Compound & Case & Functional & Remark & Defect level (+2/0) above E$_{V}$ of a-Si$_{3}$N$_{4}$ [eV] & Trap depth below the conduction band of amorphous Si$_{3}$N$_{4}$, +2/0 transition [eV] & Defect level (+2/0) above E$_{V}$ of a-SiO$_{2}$ [eV] & Trap depth below the conduction band of amorphous SiO$_{2}$, +2/0 transition [eV] \\
\hline
O vacancy in the near-interface region of a SiO$_{2}$/Si$_{3}$N$_{4}$ heterostructure & 0.4 Å into the amorphous SiO2 from interface 1, at a site bonded to 2 Si & HSE06 & one site in one model; one charge is only metastable; not converged with the cell's size; this method missed its lab check & -0.14 & 4.58 & 2.28 & 5.19 \\